ZnPtYCa [Amm2] was studied in r2SCAN, where its ħω_p (intraband, unscreened) equals 3.54 eV, its lowest bare plasma energy over all polarisations equals 3.38 eV, its position of the lowest plasmon resonance equals 12.07 eV, its localized surface plasmon resonance quality factor −ε_1/ε_2 at 633 nm equals 0.63, its solar absorptance of an opaque sample equals 35 % and its luminous transmittance T_lum for a 10 nm thin film equals 38 %.

Within r²SCAN+U, CaFe2O2(AsO4)2 [C2/m] is found to have an average net Bader charge per Ca atom of 1.69 e, an average net Bader charge per Fe atom of 2.00 e, an average net Bader charge per As atom of 2.82 e and an average net Bader charge per O atom of -1.13 e.